DFT results

La4IrCu (space group P21/m) by r2SCAN -> theoretical band gap 0.00 eV
Ca2RhZn3Ge4 (space group P-4m2) by r2SCAN -> theoretical band gap 0.00 eV
C2 Fe2 Li1 Na5 O14 P2 (space group Pm) by HSE06 -> theoretical band gap 4.00 eV
Ce1 S3 (space group Cmcm) by HSE06 -> theoretical band gap 1.39 eV